Calculated properties

## amorphous gallium zinc oxide with an atomic Ga:Zn ratio of 5:1, metal with a share of the trapped electrons at an O vacancy (charge 0)
r²SCAN results
remark: such values missed their lab check; a learned potential made the glass; some sites include a lasting rearrangement of the glass
size of the quadrupole coupling C_Q of ⁷¹Ga (mean over 60 sites where that is Ga): 22.5 MHz
size of the quadrupole coupling C_Q of ⁷¹Ga (lowest of 60 sites where that is Ga): 10.3 MHz
size of the quadrupole coupling C_Q of ⁷¹Ga (highest of 60 sites where that is Ga): 37.0 MHz
scatter (1σ) of the size of the quadrupole coupling C_Q of ⁷¹Ga (over 60 sites where that is Ga): 6.1 MHz
size of the quadrupole coupling C_Q of ⁷¹Ga (mean over the 50 sites where it's bonded to 3 O): 23.1 MHz
size of the quadrupole coupling C_Q of ⁷¹Ga (mean over the 10 sites where it's bonded to 4 O): 19.6 MHz